DFT results

Task: estimate the DFT (r2SCAN) result for FeTiTaO6 (space group P42nm).
Answer: band gap of the r2SCAN starting point for G0W0 1.84 eV

Q: What does r2SCAN+U give for Sr₃Ni₂O₅ (space group Immm, orthorhombic)?
A: The formation energy from the elements is -2.23 eV per atom.

Task: estimate the r2SCAN result for the Sr₄Hf₃O₁₀ (001) surface (space group I4/mmm, tetragonal).
Answer: surface formation energy 0.92 J m-2

Q: What does r2SCAN give for La2Pt8B (space group Amm2)?
A: The volume per atom is 17.9 Å3/atom.

Q: What does r2SCAN give for the ZrInSn (114) surface (space group I4₁/amd, tetragonal)?
A: The surface formation energy is 0.70 J m-2.

Q: What does r2SCAN+DMFT at 600 K with a fixed double counting, paramagnetic give for Fe₃CoGa (space group Cm, monoclinic)?
A: The paramagnetic DMFT band gap is 0.0 eV, the largest instantaneous local magnetic moment along one axis from DMFT is 2.60 μB and the maximum persistent local moment μ_loc (one Cartesian component, paramagnetic DMFT) is 2.29 μB.

Q: What does r2SCAN give for the Sc₅Se₂ (201̄) surface (space group C2/c, monoclinic)?
A: The work function is 3.21 eV.

Q: What does r2SCAN give for La3FeInS7 (space group P63)?
A: The bulk modulus B_0 is 55 GPa.

Q: What does G0W0 from r2SCAN (with r2SCAN's spin-orbit coupling added) give for Zn₂Sn₂AsP₃ (space group C2, monoclinic)?
A: The theoretical direct bandgap E_g,dir (G0W0 with SOC) is 1.36 eV and the theoretical difference between the direct and fundamental band gaps (G0W0+SOC) is 0.00 eV.

Task: estimate the r2SCAN+U result for PtVO₄ (space group Cmmm, orthorhombic).
Answer: volume per atom 10.3 Å3/atom

Q: What does r2SCAN give for the Mg₃Ni (212) surface (space group P4₂/mnm, tetragonal) (no spin)?
A: The surface formation energy is 1.04 J m-2.

Q: What does r2SCAN give for ErMoB₄ (space group Pbam, orthorhombic)?
A: The mass per unit volume is 8.15 g/cm3 and the signed distance to the hull of all other phases (positive above) is -44 meV/atom.

Task: estimate the r2SCAN result for the Sr₂BeN₂ (110) surface (space group I4/mmm, tetragonal).
Answer: surface formation energy 0.66 J m-2

Task: estimate the r2SCAN+rVV10 result for the Cu₂Te₃ (113) surface (space group C2/m, monoclinic).
Answer: surface formation energy 0.37 J m-2

Q: What does HSE06 give for MnPt2Se6 (space group C2/m)?
A: The theoretical VBM–CBM gap is 0.70 eV.

Q: What does r2SCAN give for Ti8C5 (space group R-3m)?
A: The mass per unit volume is 4.58 g/cm3, the signed distance to the hull of all other phases (positive above) is 21 meV/atom, the crystal binding energy relative to isolated atoms is 6.65 eV per atom and the N(E_F) is 0.34 per eV per atom.

Task: estimate the r2SCAN result for RbCaBr3 (space group Pnma).
Answer: mass per unit volume 3.57 g/cm3, signed distance to the hull of all other phases (positive above) -18 meV/atom and crystal binding energy relative to isolated atoms 3.58 eV per atom

Q: What does r2SCAN+rVV10 give for the SiAs₄Se₈ (100) surface (space group F4̄3m, cubic)?
A: The valence band maximum below the vacuum level is 5.20 eV.

Task: estimate the r2SCAN result for DyFe4Al8 (space group I4/mmm) (remark: 4f moments left out).
Answer: magnetic moment 0.54 Bohr magnetons per atom

Task: estimate the r2SCAN result for Ti4PbC3 (space group R-3m).
Answer: mass per unit volume 7.04 g/cm3, crystal binding energy relative to isolated atoms 6.38 eV per atom and N(E_F) 0.416 per eV per atom

Q: What does r2SCAN give for DyP (space group Fm3̄m, cubic)?
A: The critical strain at the ideal tensile strength is 20 % and the [100] ideal tensile strength is 13.6 GPa.

Task: estimate the r2SCAN result for the Mo₂MnB₂ (211) surface (space group P4/mbm, tetragonal).
Answer: surface formation energy 3.14 J m-2

Q: What does r2SCAN+rVV10 give for the Li₂CuSb (110) surface (space group F4̄3m, cubic)?
A: The surface formation energy is 0.72 J m-2.

Q: What does PBEsol give for NbVCo (space group Amm2, orthorhombic)?
A: The formation energy from the elements is -0.19 eV per atom.

Task: estimate the r2SCAN+DMFT at 600 K with a fixed double counting result for MnIr₅ (space group P2/m, monoclinic).
Answer: magnetic-ion contribution to the states at the poorer edge of the DMFT gap (0 if there is no gap or a wide band sets it) 0.00 % and mean persistent Mn moment (DMFT) 2.25 μB

Task: estimate the G0W0 from r2SCAN (with r2SCAN's spin-orbit coupling added) result for BeSnP₂ (space group I4̄2d, tetragonal).
Answer: theoretical direct bandgap E_g,dir (G0W0 with SOC) 1.88 eV and theoretical difference between the direct and fundamental band gaps (G0W0+SOC) 0.09 eV

Task: estimate the r2SCAN result for Pd₆Zn₂B (space group Fm3̄m, cubic).
Answer: rigidity modulus 51 GPa and modulus of elasticity 138 GPa

Task: estimate the r2SCAN result for AgCr₅S₈ (space group Cm, monoclinic) (remark: the magnetic order is undecided).
Answer: maximum on-site magnetic moment 2.79 μB and μ_0M 0.66 T

Task: estimate the r2SCAN result for Zn₂SiO₄ phase II.
Answer: bulk modulus B_0 150 GPa

Task: estimate the r2SCAN+U result for Sr₃Ti₆Ta₂O₂₁ (space group P6₃/mcm, hexagonal) (remark: the magnetic order is undecided).
Answer: maximum on-site magnetic moment 0.15 μB, μ_0M 0.06 T and Fermi-level spin polarization magnitude 100 %

Q: What does r2SCAN give for the (101) surface of MgHgSn2P4 (space group I-4) (remark: may be polar)?
A: The surface formation energy is 0.76 J m-2.

Task: estimate the r2SCAN result for the MgMn₂S₄ (103) surface (space group I4₁/amd, tetragonal) (remark: may be polar).
Answer: surface formation energy 0.55 J m-2